Simulation summary

At the HSE06 on r²SCAN geometries level, the recoil ejection of F from the surface of fluorinated bixbyite In2O3(111) with 3.4 bridging F per nm² (fluorine at a depth of 0.32 Å from the slab's highest atom, attached through 3 F–In bonds, recoiling perpendicularly outward, 0 K, 1.78 nm² cell) (remark: not checked against measurements) shows a rigid dissociation energy for loss of neutral F (no atoms relaxed) of 5.58 eV.
At the HSE06 on r²SCAN geometries level, the recoil ejection of HfF4 from the surface of non-crystalline HfO2 with F, in reconstructed form (HfF4 with its shared ligands kicked outward normal to the surface, its Hf bonded to 2 surface O atoms and its F atoms making 3 bonds to surface Hf, Hf 1.90 Å under the uppermost atom, 1.19 nm², 0 K) (remark: not checked against measurements; a learned potential made the glass) shows an energy to remove a neutral HfF4 fragment to infinity without any relaxation of 12.74 eV.
At the r2SCAN level, the recoil ejection of SiH from the surface of H-terminated Si0.5Ge0.5(100)-(2×1) (one H per dimer atom) (outward normal recoil of the whole SiH group, 2 Si-Si and 1 Si-Ge bonds to the surface, Si 1.54 Å below the highest atom, 1.22 nm² cell at 0 K) (remark: not checked against measurements) shows an energy to remove a neutral SiH fragment to infinity without any relaxation of 6.94 eV.
At the PBEsol on r²SCAN geometries level, the recoil ejection of SiBr from the surface of Si(100)-(2×1), with one H on each dimer atom, then modified (H replaced by Br: 1.7 per nm²) (kick along the outward normal to the group SiBr as a whole, which has 3 Si-Si bonds to the surface and whose Si lies 2.08 Å below the highest atom, 1.18 nm² cell at 0 K) (remark: the same calculation in r2SCAN missed its lab check on differences between elements' cohesive energies) shows an energy to remove a neutral SiBr fragment to infinity without any relaxation of 6.42 eV.
According to PBEsol on r²SCAN geometries, the recoil ejection of Cl from the surface of initially clean Ge(100)-p(2×2) (asymmetric dimers) with 1.6 HCl/nm² added (outermost Cl coordinated to 1 Ge of the surface, kicked straight out along the normal, lateral cell area 1.28 nm², 0 K) (remark: the same calculation in r2SCAN missed its lab check on differences between elements' cohesive energies) has a rigid dissociation energy for loss of neutral Cl (no atoms relaxed) of 3.89 eV.
According to HSE06 on r²SCAN geometries, the recoil ejection of Zr from the surface of bare monoclinic ZrO2(-111) (kick along the outward normal to the Zr atom, which has 6 Zr-O bonds to the surface and lies 0.90 Å below the highest atom, 1.33 nm² cell at 0 K) (remark: not checked against measurements; the free atom's calculated spin isn't the real one's) has a rigid dissociation energy for loss of neutral Zr (no atoms relaxed) of 23.94 eV.
According to r²SCAN+rVV10 on r²SCAN geometries, the recoil ejection of Zn from the surface of reconstructed amorphous InGaZnO4 with OH (zinc at a depth of 1.66 Å from the slab's highest atom, attached through 4 Zn–O bonds, recoiling perpendicularly outward, 0 K, 1.16 nm² cell) (remark: not checked against measurements; a learned potential made the glass) has a rigid dissociation energy for loss of neutral Zn (no atoms relaxed) of 8.55 eV.
At the PBEsol on r²SCAN geometries level, the recoil ejection of MoO from the surface of monolayer of MoS2, then modified (S replaced by 2 O: 8.6 per nm²) (outward-normal kick to the whole MoO group incl. shared ligands, 3 Mo-S, 3 Mo-O and 1 O-Mo bonds to the surface, Mo 3.35 Å below the highest atom, 1.40 nm² cell, 0 K) (remark: not checked against measurements) shows an energy to remove a neutral MoO fragment to infinity without any relaxation of 14.05 eV.
At the RPBE on r²SCAN geometries level, the recoil ejection of AlF from the surface of F-modified α-Al2O3(0001) (O → 2 F, 7.3 nm⁻², from the bare surface) (outward-normal kick to the whole AlF group incl. shared ligands, 2 Al-O, 3 Al-F and 1 F-Al bonds to the surface, Al 1.30 Å below the highest atom, 1.37 nm² cell, 0 K) (remark: not checked against measurements) shows an energy to remove a neutral AlF fragment to infinity without any relaxation of 11.23 eV.
According to RPBE on r²SCAN geometries, the recoil ejection of TiCl from the surface of bare TiN(100) modified by 3:1 Cl-for-N replacement (1.4/nm²) (TiCl with its shared ligands kicked outward normal to the surface, its Ti bonded to 4 surface N atoms and its Cl atoms making 3 bonds to surface Ti, Ti 2.53 Å under the uppermost atom, 0.71 nm², 0 K) (remark: not checked against measurements) has an energy to remove a neutral TiCl fragment to infinity without any relaxation of 8.39 eV.
According to r²SCAN+rVV10 on r²SCAN geometries, the recoil ejection of Ti from the surface of bare C54-TiSi2(001) (Ti kicked along the outward surface normal, bonded to the surface by 2 Ti-Ti and 8 Ti-Si bonds, 0.07 Å beneath the topmost atom, 1.57 nm² supercell, T = 0 K) (remark: not checked against measurements; the free atom's calculated spin isn't the real one's) has a rigid dissociation energy for loss of neutral Ti (no atoms relaxed) of 6.82 eV.
At the HSE06 on r²SCAN geometries level, the recoil ejection of Al from the surface of bare AlN(10-10) surface (Al recoil at polar 50° from the outward normal, random open azimuth, Al 0.21 Å below the topmost atom with 3 bonds to surface N atoms, 0.93 nm² slab cell, 0 K) (remark: not checked against measurements) shows a rigid dissociation energy for loss of neutral Al (no atoms relaxed) of 11.79 eV.
At the r²SCAN+rVV10 on r²SCAN geometries level, the recoil ejection of O from the surface of O-modified W(110) (21.2 O nm⁻² added to the bare surface) (outermost O coordinated to 1 W of the surface, kicked straight out along the normal, lateral cell area 0.85 nm², 0 K) (remark: the same calculation in r2SCAN missed its lab check on differences between elements' cohesive energies) shows a rigid dissociation energy for loss of neutral O (no atoms relaxed) of 8.01 eV.
According to RPBE on r²SCAN geometries, the recoil ejection of Cl from the surface of initially bare Al(110), then modified (added Cl: 2.2 per nm²) (kick along the outward normal to the Cl atom, which has 1 Cl-Al bond to the surface and is outermost, 0.90 nm² cell at 0 K) (remark: the same calculation in r2SCAN missed its lab check on differences between elements' cohesive energies) has a rigid dissociation energy for loss of neutral Cl (no atoms relaxed) of 3.50 eV.
At the r²SCAN+rVV10 on r²SCAN geometries level, the recoil ejection of N from the surface of N-modified Cu(111) (6.1 N nm⁻² added to the bare surface) (nitrogen at a depth of 0.16 Å from the slab's highest atom, attached through 4 N–Cu bonds, recoiling perpendicularly outward, 0 K, 0.66 nm² cell) (remark: the same calculation in r2SCAN missed its lab check on differences between elements' cohesive energies) shows a rigid dissociation energy for loss of neutral N (no atoms relaxed) of 5.47 eV.
According to PBEsol on r²SCAN geometries, the recoil ejection of ZnF from the surface of rearranged form of fluorinated wurtzite ZnO(10-10), with F (kick along the outward normal to the group ZnF as a whole with ligands that it shared with its neighbours, which has 3 Zn-F, 1 Zn-O and 1 F-Zn bonds to the surface and whose Zn lies 1.34 Å below the highest atom, 1.34 nm² cell at 0 K) (remark: not checked against measurements) has an energy to remove a neutral ZnF fragment to infinity without any relaxation of 7.58 eV.
At the r2SCAN level, the recoil ejection of MoS from the surface of S-modified Mo(110) (1.2 S nm⁻² added to the bare surface) (kick along the outward normal to the group MoS as a whole with ligands that it shared with its neighbours, which has 10 Mo-Mo and 3 S-Mo bonds to the surface and whose Mo lies 1.66 Å below the highest atom, 0.84 nm² cell at 0 K) (remark: this method missed its lab check on differences between elements' cohesive energies) shows an energy to remove a neutral MoS fragment to infinity without any relaxation of 11.34 eV.
At the HSE06 on r²SCAN geometries level, the recoil ejection of B from the surface of free-standing single-layer hexagonal BN (outermost B atom held by 3 B-N bonds to the surface, recoil direction 50° from the outward normal with random open azimuth, 4.06 nm² cell, 0 K) (remark: not checked against measurements) shows a rigid dissociation energy for loss of neutral B (no atoms relaxed) of 17.37 eV.
According to r2SCAN, the recoil ejection of SiF from the surface of rearranged form of amorphous SiO2 with F (kick along the outward normal to the group SiF as a whole, which has 3 Si-O bonds to the surface and whose Si lies 1.22 Å below the highest atom, 1.45 nm² cell at 0 K) (remark: not checked against measurements; a learned potential made the glass) has an energy to remove a neutral SiF fragment to infinity without any relaxation of 16.31 eV.
At the PBEsol on r²SCAN geometries level, the recoil ejection of P from the surface of bare InP(110) surface (P recoil at polar 25° from the outward normal, random open azimuth, P 0.01 Å below the topmost atom with 3 bonds to surface In atoms, 1.47 nm² slab cell, 0 K) (remark: not checked against measurements) shows a rigid dissociation energy for loss of neutral P (no atoms relaxed) of 5.66 eV.
According to r²SCAN+rVV10 on r²SCAN geometries, the recoil ejection of RuCl from the surface of Cl-modified Ru(0001) (1.3 Cl nm⁻² added to the bare surface) (kick along the outward normal to the group fragment of 1 Ru and 1 Cl as a whole with ligands that it shared with its neighbours, which has 9 Ru-Ru and 2 Cl-Ru bonds to the surface and whose Ru lies 1.95 Å below the highest atom, 0.76 nm² cell at 0 K) (remark: the same calculation in r2SCAN missed its lab check on differences between elements' cohesive energies) has a frozen-atom removal energy (to take neutral fragment of 1 Ru and 1 Cl far away with every atom frozen) of 9.21 eV.
At the r2SCAN level, the recoil ejection of NH3 from the surface of initially bare β-Si3N4(10-10), then modified (added HF: 6.8 per nm²) (NH3 kicked as a whole along the outward surface normal, no covalent bonds to the surface, N 0.69 Å below the highest atom, 1.32 nm² cell, 0 K) (remark: not checked against measurements) shows an energy to remove a neutral NH3 fragment to infinity without any relaxation of 0.55 eV.
At the PBEsol on r²SCAN geometries level, the recoil ejection of O from the surface of a-Si2N2O bearing 1.7 NH2, 3.4 OH and 3.4 NH per nm² (oxygen at a depth of 2.79 Å from the slab's highest atom, attached through 2 O–Si bonds, recoiling perpendicularly outward, 0 K, 1.18 nm² cell) (remark: not checked against measurements; a learned potential made the glass) shows a rigid dissociation energy for loss of neutral O (no atoms relaxed) of 9.73 eV.
At the RPBE on r²SCAN geometries level, the recoil ejection of O from the surface of fluorinated rutile GeO2(110), with 5.6 terminal F and 5.6 bridging F per nm² (oxygen at a depth of 1.85 Å from the slab's highest atom, attached through 3 O–Ge bonds, recoiling perpendicularly outward, 0 K, 1.07 nm² cell) (remark: not checked against measurements) shows a rigid dissociation energy for loss of neutral O (no atoms relaxed) of 6.74 eV.